{"compound": "ScHfZr2P4", "space_group": "P2/m, no. 10", "method": "r2SCAN", "elastic constant (C44) [GPa]": 111, "elastic constant (C55) [GPa]": 112, "elastic constant (C66) [GPa]": 83.3, "elastic constant (C15) [GPa]": -40.2, "elastic constant (C25) [GPa]": 40.1, "elastic constant (C35) [GPa]": -0.4}